First-principles data

compound, space group, method, result
MoCo2B4, Immm, r2SCAN, first-neighbor distance r(B–B) 1.78 Å; distance between the nearest cobalt and boron atoms 2.00 Å; distance between the nearest molybdenum and boron atoms 2.33 Å
V2AmO5, #59, r²SCAN+U, distance between the nearest vanadium and oxygen atoms 1.69 Å; distance between the nearest americium and oxygen atoms 2.40 Å
Bi2FeO6, P321, r²SCAN+U, distance between the nearest iron and oxygen atoms 1.99 Å; distance between the nearest bismuth and oxygen atoms 2.10 Å
Pu3CrK4S8, #166, r²SCAN+rVV10, distance between the nearest chromium and sulfur atoms 2.57 Å; distance between the nearest plutonium and sulfur atoms 2.77 Å; distance between the nearest potassium and sulfur atoms 3.12 Å
VIn2Cl2F2, #12, r²SCAN+U+rVV10, distance between the nearest vanadium and fluorine atoms 2.08 Å; distance between the nearest indium and fluorine atoms 2.45 Å; distance between the nearest vanadium and chlorine atoms 2.49 Å
C9H7ClF3NO4S, P-1, r²SCAN+rVV10, distance between the nearest hydrogen and nitrogen atoms 1.04 Å; distance between the nearest carbon and hydrogen atoms 1.08 Å; distance between the nearest carbon and oxygen atoms 1.23 Å; distance between the nearest carbon and fluorine atoms 1.33 Å; first-neighbor distance r(C–C) 1.38 Å; distance between the nearest oxygen and sulfur atoms 1.43 Å
Hf2Mn3Ge4, Fmmm, r2SCAN, distance between the nearest manganese and germanium atoms 2.46 Å; distance between the nearest hafnium and germanium atoms 2.84 Å
VRaSeS2, #38, r²SCAN+rVV10, distance between the nearest vanadium and sulfur atoms 2.34 Å; distance between the nearest vanadium and selenium atoms 2.54 Å; distance between the nearest radium and sulfur atoms 3.40 Å
Ga2Ba3Ge4, #12, r2SCAN, distance between the nearest gallium and germanium atoms 2.54 Å; distance between the nearest barium and gallium atoms 3.35 Å; distance between the nearest barium and germanium atoms 3.36 Å
Ni2ZrHfGe4, #99, r2SCAN, distance between the nearest nickel and germanium atoms 2.38 Å; first-neighbor distance r(Ge–Ge) 2.67 Å; distance between the nearest hafnium and germanium atoms 2.79 Å; distance between the nearest zirconium and germanium atoms 2.81 Å
PbH2, #129, r²SCAN+rVV10, first-neighbor distance r(H–H) 0.75 Å; first-neighbor distance r(Pb–Pb) 3.36 Å
GaIr2Fe4Si, #115, r2SCAN, distance between the nearest iron and iridium atoms 2.50 Å; distance between the nearest iridium and silicon atoms 2.50 Å; first-neighbor distance r(Fe–Fe) 2.52 Å; distance between the nearest iron and gallium atoms 2.55 Å
Al2PbI2Br6, #12, r²SCAN+rVV10, distance between the nearest aluminum and bromine atoms 2.33 Å; distance between the nearest aluminum and iodine atoms 2.50 Å; distance between the nearest lead and bromine atoms 3.02 Å
Ru2Ba2As2N, #12, r2SCAN, distance between the nearest ruthenium and nitrogen atoms 1.88 Å; distance between the nearest ruthenium and arsenic atoms 2.43 Å; distance between the nearest barium and nitrogen atoms 2.94 Å
Ir2BaGe2, #14, r2SCAN, distance between the nearest iridium and germanium atoms 2.39 Å; distance between the nearest barium and iridium atoms 3.28 Å
BeGdRbTe3, #63, r²SCAN+rVV10, distance between the nearest beryllium and tellurium atoms 2.47 Å; distance between the nearest gadolinium and tellurium atoms 3.05 Å; distance between the nearest rubidium and tellurium atoms 3.64 Å
As, #229, r2SCAN, first-neighbor distance r(As–As) 2.90 Å
Zn2CuSr, #166, r2SCAN, distance between the nearest copper and zinc atoms 2.50 Å; distance between the nearest strontium and zinc atoms 3.16 Å
WPt6Ga, P4/mmm, r2SCAN, first-neighbor distance r(Pt–Pt) 2.75 Å; distance between the nearest tungsten and platinum atoms 2.75 Å; distance between the nearest platinum and gallium atoms 2.77 Å
C13H13N3O3, #4, r²SCAN+rVV10, distance between the nearest hydrogen and nitrogen atoms 1.02 Å; distance between the nearest hydrogen and oxygen atoms 1.03 Å; distance between the nearest carbon and hydrogen atoms 1.08 Å; distance between the nearest carbon and oxygen atoms 1.23 Å; distance between the nearest carbon and nitrogen atoms 1.33 Å; first-neighbor distance r(C–C) 1.39 Å
Ga2RhSr, #166, r2SCAN, distance between the nearest rhodium and gallium atoms 2.53 Å; distance between the nearest strontium and gallium atoms 3.31 Å
C5H4CdN10, #2, r²SCAN+rVV10, distance between the nearest carbon and hydrogen atoms 1.08 Å; first-neighbor distance r(N–N) 1.14 Å; distance between the nearest carbon and nitrogen atoms 1.33 Å; distance between the nearest cadmium and nitrogen atoms 2.29 Å
K3Bi2As3O12, #15, r2SCAN, distance between the nearest arsenic and oxygen atoms 1.67 Å; distance between the nearest bismuth and oxygen atoms 2.23 Å; distance between the nearest potassium and oxygen atoms 2.68 Å
PaCrMgO6, #5, r2SCAN, distance between the nearest chromium and oxygen atoms 1.75 Å; distance between the nearest magnesium and oxygen atoms 2.03 Å; distance between the nearest protactinium and oxygen atoms 2.03 Å